Computed values

## Ru3Cu2Al5 (space group P2/m, #10)
r2SCAN meta-GGA results
atomic volume: 13.1 Å³/atom